According to r2SCAN, a neutral tin vacancy in Ti$_{25}$Pd$_{27}$Sn$_{26}$ (R3) (Sn-rich regime) has a formation energy of 3.16 eV.

At the r2SCAN level, a neutral nitrogen vacancy in NiMoN$_{2}$ (P6$_{3}$/mmc) (N-rich regime) shows a formation energy of 1.84 eV.

According to r2SCANh, a neutral Cd vacancy in Cd3Zn4Al4Se12 (P1) (Cd-rich) has a formation energy of 0.58 eV.

At the r2SCAN+rVV10 level, a neutral Ag vacancy in YAgSe (Pnma) (Ag-rich) shows a formation energy of 0.91 eV.

According to r2SCAN+rVV10, a neutral sulfur vacancy in Ba$_{4}$Sr$_{12}$LaAsS$_{16}$ (P-1) (S-rich regime) has a formation energy of 5.36 eV.

At the r2SCAN level, a neutral S vacancy in La2Mo6S9 (P-1) (S-rich) shows a formation energy of 3.42 eV.

At the r2SCAN+rVV10 level, a neutral Pb vacancy in NaPb2BiSe4 (C2/m) (Pb-rich) shows a formation energy of 2.50 eV.

At the r2SCAN level, a neutral O vacancy in Pb3Zr2TiO9 (P3m1) (O-rich) shows a formation energy of 5.17 eV.

At the r2SCAN level, a neutral nitrogen vacancy in ordered Ti$_{13}$Ta$_{1.5}$Nb$_{1.5}$N$_{16}$ (R3m) (N-rich regime) shows a formation energy of 0.53 eV.

According to r2SCAN+rVV10, a neutral sulfur vacancy in CaPbS$_{2}$ (P4/mmm) (S-rich regime) has a formation energy of 3.18 eV.

At the r2SCAN level, a neutral nitrogen vacancy in CeZr$_{5}$N$_{8}$ (Pmn2$_{1}$) (N-rich regime) shows a formation energy of 2.18 eV.

At the r2SCAN level, a neutral nitrogen vacancy in RbB$_{5}$C$_{7}$N$_{4}$ (P3m1) (N-rich regime) shows a formation energy of 7.90 eV.